compound & space group & functional & volume [Å³ per atom] \\
\hline
Ga3Sb4BN8 & P3m1 & r²SCAN & 14.9 \\